First-principles data

r2SCAN+rVV10 predicts that the reaction HfCp(NMe2)3 → Hf(C5H5)(NMe2)2* + NMe2* (HfCp(NMe2)3 = (cyclopentadienyl)tris(dimethylamido)hafnium) at a full inhibitor layer of butylamine (bound by BuNH2 → C4H10N* + ½ H2; 6.1 per nm²), less one molecule per cell, on bare Cu(111) (1.48 nm² cell) (remark: not checked against measurements; a surface atom is drawn up, over an unknown barrier; from a constrained structure, not a true saddle; its electronic state is in doubt) has a ΔE‡ relative to the separated reactants of 4.24 eV, a transition-state energy relative to the adsorbed state of 4.80 eV and a shift of the transition-state energy by the inhibitor, inhibited less uninhibited surface, each at its best site of 5.01 eV.
harmonic transition-state theory on optB88-vdW//rev-vdW-DF2 gives CNH2* → NH2* + C* on Al-terminated Al3Ti(110) (remark: the same calculation in rev-vdW-DF2 missed its lab check on barriers; a lower minimum than the products' lies just after the saddle) a log10(k_rev/s⁻¹) at 300 °C, per site at unit coverages of 0.0.
r2SCAN+rVV10 gives HfI4 on the Si(100)-(2×1):Cl surface, one Cl on every dimer atom (coverage 0.85 × 10¹⁴ cm⁻², molecular state) (remark: not checked against measurements; at best metastable, as a reacted form is lower in r2SCAN+rVV10) an adsorbate binding energy E_b (more negative = stronger binding) of -0.43 eV.
HSE06 ΔSCF on r2SCAN+rVV10 geometries predicts that a surface Hf atom (bonded to 6 O, and to Cl of the adsorbate; 1.2 Å below the adsorbate-free surface's top heavy atom; one of 2 alike) beside the adsorbed product of the step HfCl3* → HfCl2* + Cl* (earlier: HfCl4 dissociates at its bond to Cl) on clean m-HfO2(-111) (at a coverage of 0.76/nm²) (remark: its lab check passed, but had no case like this; the product may have lower forms; less sure for a transition metal in a compound) has a Hf 4f7/2 CLS relative to the substrate component of 0.19 eV.
transition-state theory on HSE06-D3(BJ)//r2SCAN+rVV10 predicts that the reaction GeH4 → GeH3* + H* (with the H going to the surface's O, opening one of the surface's Si-O bonds) on amorphous SiO2 with 4.1 OH per nm² (1.45 nm² cell, gas at 10 Pa) (remark: r2SCAN+rVV10 missed its lab check on sticking probabilities; one patch of a glass that a learned potential made; the product can fall back, so it assumes a further step that takes 1 s; the reference surface relaxed to a lower form; the slab has a lower form; with estimated vibrations) has a log10 of the net turnover frequency in s⁻¹ at 150 °C, neglecting competing reactions of -22.2, a log10 of the net turnover frequency in s⁻¹ at 250 °C, neglecting competing reactions of -17.7, a log10 of the net turnover frequency in s⁻¹ at 350 °C, neglecting competing reactions of -15.4 and a log10 of the net turnover frequency in s⁻¹ at 450 °C, neglecting competing reactions of -15.0.
r2SCAN ΔSCF on r2SCAN+rVV10 geometries predicts that a Hf atom (bonded to 4 I, and to 2 Si and 2 Ti of the surface) of intact adsorbed HfI4 on pristine C54 TiSi2(001) (at a coverage of 0.64/nm²) (remark: not checked against measurements; the thin slab distorts; the surface is metastable, as it has a lower form; less sure for a transition metal in a compound) has a Hf 4f7/2 BE shift from Hf with 4 bonded I neighbors in HfI4 vapor (WF of the adsorbate-free surface added) of -4.38 eV, an initial-state Hf 4f7/2 CLS vs Hf bonded to 4 I in HfI4(g), after adding Φ of the adsorbate-free surface of -2.04 eV and a Hf 4f7/2 binding-energy shift due to final-state effects, relative to hafnium bonded to 4 iodine atoms in gaseous HfI4, after adding the work function of the surface without adsorbates of -2.34 eV.
HSE06 on r2SCAN geometries gives the S monovacancy at an I₂-type intrinsic stacking fault on the (0001) plane of cadmium sulphide (P63mc) (net charge 0 e) (remark: not checked against measurements) a segregation energy at the site closest to the fault plane (negative = bound) of 0.026 eV and a ΔE_seg (most favorable site near the fault, negative = segregation favored) of -0.001 eV.
HSE06 (partly with r2SCAN force constants) + Boltzmann transport (3- and 4-phonon and isotope scattering) gives cubic boron arsenide (remark: only informally compared with measurements) a κ_ph at 300 K for a 20 nm phonon-boundary scattering length of 25.3 W/mK, a κ_ph at 300 K for a 100 nm phonon-boundary scattering length of 114 W/mK and a κ_ph at 300 K for a 1000 nm phonon-boundary scattering length of 656 W/mK.
rev-vdW-DF2//r2SCAN+rVV10 gives AlMe2Cl adsorbed on Si0.5Ge0.5(100)-(2×1), with one Cl on each dimer atom (coverage 0.82 × 10¹⁴ cm⁻², molecular state) (remark: not checked against measurements; one random arrangement of the alloy; counts from the monomer, though the vapour can be largely dimers; at best metastable, as a reacted form is lower in r2SCAN+rVV10) an adsorbate binding energy E_b (more negative = stronger binding) of -0.47 eV.
transition-state theory on optB88-vdW//r2SCAN+rVV10 predicts that MoOCl4 adsorbed on a full inhibitor layer of ethanol (bound by EtOH → C2H5O* + ½ H2; 5.9 per nm²) on bare (110) face of molybdenum (surface cell area 1.54 nm², p = 10 Pa) (remark: not checked against measurements; the adsorbed precursor is ionized, so this holds only at about one per cell; with estimated vibrations) has a log10 θ_eq of the intact molecule at 400 °C, neglecting reactions of 0.0.
B2GP-PLYP-D3(BJ)//ωB97X-D3(BJ) predicts that gaseous PtO (name: platinum monoxide) (remark: the singlet is spin-contaminated, so the true gap is probably about twice this) has a triplet-to-singlet electronic energy change of 0.29 eV.
r2SCAN+rVV10//rev-vdW-DF2 predicts that the reaction Si(CH3)(N(C(CH3)(NCH3))(CH3))* → Me-amd* + SiCH3* on Ru(0001) (Me-amd: N,N'-dimethylacetamidinate) (remark: not checked against measurements) has a Δ_rE for separately adsorbed species of -0.26 eV.
PBEsol predicts that the nickel adatom on the L1_2-type Ni3Si(111) face terminated by both nickel and silicon (bulk-terminated surface) (remark: the same calculation in r2SCAN missed its lab check on pure metals' adatoms; a lower path may exist; uses lower magnetic states in which it wasn't relaxed) has a hopping barrier of 0.35 eV and a ΔE_f + ΔE_m for diffusive transport, stoichiometric crystal at 300 °C of 1.67 eV.
HSE06 on r2SCAN geometries predicts that SnO2 (P42/mnm) doped on the Sn site at an atomic ratio W/(W+Sn) of 4.17% (1.1×10²¹ cm⁻³) (periodic charge-neutral doping, pristine r2SCAN lattice constants, SOC not included) (remark: not checked against measurements; dopant states pin the Fermi level, so the carrier count is an estimate) has a mean energy of the second-lowest majority-spin W d level in the conduction band (above the valence band edge) of 5.06 eV, a bottom of the second-lowest majority-spin W d level in the conduction band (above the valence band edge) of 5.04 eV, a top of the second-lowest majority-spin W d level in the conduction band (above the valence band edge) of 5.10 eV, a filling of the second-lowest majority-spin W d level in the conduction band of 0.0 % and a share on W of the second-lowest majority-spin W d level in the conduction band of 70 %.
r2SCAN+rVV10 predicts that wurtzite-structure GaN containing 12.5 at.% calcium and 12.5 at.% titanium relative to total cations (unstressed single-domain crystal, disorder represented by a single Ga36Ca6Ti6N48 quasirandom cell) has a clamped-ion piezoelectric stress constant e33 of -0.87 C m⁻², an internal-strain part of the piezoelectric stress constant e33 of 2.02 C m⁻² and a clamped-ion elastic constant C33 of 386 GPa.
scalar-relativistic r2SCAN gives an isolated neutral Se–Rh atom pair (μ < 0 if Rh is δ−, lowest-energy electronic solution found) an electric dipole moment at an internuclear distance of 0.7 Å of -2.12 D, an electric dipole moment at an internuclear distance of 0.8 Å of -1.87 D, an electric dipole moment at an internuclear distance of 0.9 Å of -0.70 D, an electric dipole moment at an internuclear distance of 1 Å of -1.80 D, an electric dipole moment at an internuclear distance of 1.1 Å of -1.12 D and an electric dipole moment at an internuclear distance of 1.2 Å of -0.43 D.